DFT results

ordered Mg0.6Zn0.4Se [No. 119] (+3% uniaxial strain along [110]) was studied in HISS, where its calculated Eg^dir equals 3.345 eV.
Within M05-2X, SbAsTe3 [No. 8] is found to have a calculated Eg^dir of 2.329 eV.
rock-salt SrSe (-2.4% biaxial strain in the (001) plane) was studied in HSE06 hybrid DFT, where its calculated Eg^dir equals 3.624 eV. Measurements on unstrained SrSe (NaCl type, Fm-3m) find a smallest direct gap of 4.47 eV (single crystal, 2 K, direct gap at X point).
Pb4Cd2S3Se3 [No. 12] (+2.25% uniaxial strain along [010]) was studied in M06-HF, where its calculated Eg^dir equals 5.775 eV.
Within HSEsol, AlP (aluminum phosphide) [No. 136] (+3% uniaxial strain along [001], other dimensions held) is found to have a calculated Eg^dir of 2.149 eV. In the lab, unstrained AlP (phase not stated) shows a smallest direct gap of 3.62 eV (77 K).
ordered AlP0.4As0.6 [No. 119] was studied in HSE06 hybrid DFT, where its calculated Eg^dir equals 2.280 eV.
Within evGW0@r2SCAN, ordered Sc0.5Al0.5N [No. 156] (at 2.5 GPa) is found to have a calculated Eg^dir of 4.929 eV.
Within RS-DDH, Cu2O (copper oxide) [No. 224] (+3% biaxial strain in the (111) plane, other dimensions held) is found to have a calculated Eg^dir of 1.490 eV. Experiment gives unstrained Cu2O (cubic, Pn-3m) a band gap of 2.17 eV (298 K).
InAlPAs [Pmm2] (-0.75% uniaxial strain along [001]) was studied in GW (G0W0 from HSE06), where its calculated Eg^dir equals 1.910 eV.
Li3TaSe4 (lithium tantalum selenide) [No. 215] (on the lattice of Li3VSe4) was studied in M11-L, where its calculated Eg^dir equals 3.216 eV.
BeCd2Te3 (beryllium cadmium telluride) [No. 156] (+2.4% biaxial strain in the (0001) plane) was studied in HSE06 hybrid DFT, where its calculated Eg^dir equals 1.921 eV.
Within HSE06 hybrid DFT, Na2YBiO4 (sodium yttrium bismuth oxide) [No. 10] is found to have a calculated Eg^dir of 3.385 eV, a mh* (harmonic average over directions) of 0.986 m_e, a Hill-averaged shear modulus GH of 47.33 GPa, a Hill Young's modulus EH of 119.4 GPa, a Poisson's ratio (Hill) of 0.261 and a longitudinal acoustic velocity (polycrystalline average) of 4.996 km s⁻¹.